Calculated properties

B1 MgO, (N(O)–Na(Mg)) defect complex, charge 0, spin 1, about C2v symmetry, nucleus: O with 6 Mg at 2.09 to 2.15 Å, 2.92 Å from the atom with the most spin, mean of 2 alike by DD-PBE0 on HSE06 geometries → a_iso(¹⁷O) -4.76 MHz, A_dip(¹⁷O) (A∥ = A_iso + 2A_dip) -4.33 MHz, ¹⁷O NQCC -1.00 MHz, Voronoi atomic spin population ρ 0.046 electrons
m-HfO2, (S(O)–F(i)) defect complex, charge 0, spin 1/2, on the O site with 3 Hf at a mean 2.08 Å, about C1 symmetry, nucleus: O with 3 Hf at 2.06 to 2.12 Å, 2.48 Å from the atom with the most spin by PBEsol on HSE06 geometries (remark: this charge is never the stable one) → a_iso(¹⁷O) -24.7 MHz, A_dip(¹⁷O) (A∥ = A_iso + 2A_dip) -17.9 MHz, ¹⁷O NQCC -1.21 MHz, Voronoi atomic spin population ρ 0.116 electrons
monoclinic ZrO2 in P21/c, Ca on Zr's site next to N on O's site, charge +2, spin 1/2, on the O site with 3 Zr at a mean 2.09 Å, about C1 symmetry, nucleus: O with 4 Zr at 2.11 to 2.29 Å, 2.56 Å from the atom with the most spin by hybrid DFT (HSE06) → a_iso(¹⁷O) -8.95 MHz, A_dip(¹⁷O) (A∥ = A_iso + 2A_dip) -2.85 MHz, ¹⁷O NQCC -0.92 MHz, EFG asymmetry parameter η 0.46, Voronoi atomic spin population ρ 0.016 electrons, l = 0 projected spin population in the atom's PAW sphere 0.001 electrons
hexagonal GeO2, (Y(Ge)–V(O)) defect complex, charge 0, spin 1/2, about C1 symmetry, nucleus: O with 2 Ge at 1.75 to 1.77 Å, 1.77 Å from the atom with the most spin by hybrid DFT (HSE06) (remark: this charge is never the stable one) → a_iso(¹⁷O) -21.8 MHz, A_dip(¹⁷O) (A∥ = A_iso + 2A_dip) -15.5 MHz, ¹⁷O NQCC -6.44 MHz, EFG asymmetry parameter η 0.88, Voronoi atomic spin population ρ 0.085 electrons, l = 0 projected spin population in the atom's PAW sphere 0.003 electrons
hafnium zirconium oxide (HfZrO4) in Pc, (Sc(Hf)–Y(Hf)) defect complex, polar orthorhombic phase, Hf and Zr in alternate (001) planes, charge -1, spin 1/2, about C1 symmetry, nucleus: O with 1 Sc at 2.05 Å, 1 Zr at 2.14 Å, 1 O at 2.33 Å and 1 Y at 2.43 Å, with the most spin by r²SCAN on HSE06 geometries (remark: this charge is never the stable one; in a test radical the isotropic part was over 25% off the all-electron value) → a_iso(¹⁷O) -73.6 MHz, A_dip(¹⁷O) (A∥ = A_iso + 2A_dip) -78.7 MHz
alpha-Al2O3, (Hf(Al)–Zr(Al)) defect complex, charge -1, spin 1/2, about C1 symmetry, nucleus: O with 2 Al at 1.74 to 1.84 Å, 1 Hf at 2.07 Å and 1 Zr at 2.14 Å, 2.14 Å from the atom with the most spin by r²SCAN on HSE06 geometries (remark: in a test radical the isotropic part was over 25% off the all-electron value) → a_iso(¹⁷O) -3.11 MHz, A_dip(¹⁷O) (A∥ = A_iso + 2A_dip) -3.79 MHz
wurtzite ZnO, (Ag(Zn)–S(O)) defect complex, charge 0, spin 1/2, about C3v symmetry, nucleus: O with 4 Zn at 1.96 to 1.98 Å, 5.41 Å from the atom with the most spin, mean of 3 alike by PBEsol on HSE06 geometries → a_iso(¹⁷O) -6.56 MHz, A_dip(¹⁷O) (A∥ = A_iso + 2A_dip) -3.11 MHz, ¹⁷O NQCC -0.55 MHz, Voronoi atomic spin population ρ 0.019 electrons
hexagonal La2O3 in P-3m1, Sn(La), charge 0, spin 1/2, about C3v symmetry, nucleus: O with 5 La at 2.42 to 2.83 Å, 3.21 Å from the atom with the most spin, mean of 3 alike by hybrid DFT (HSE06) (remark: this charge is never the stable one) → a_iso(¹⁷O) -12.7 MHz, A_dip(¹⁷O) (A∥ = A_iso + 2A_dip) -4.02 MHz, ¹⁷O NQCC 1.05 MHz, EFG asymmetry parameter η 0.13, Voronoi atomic spin population ρ 0.035 electrons, l = 0 projected spin population in the atom's PAW sphere 0.002 electrons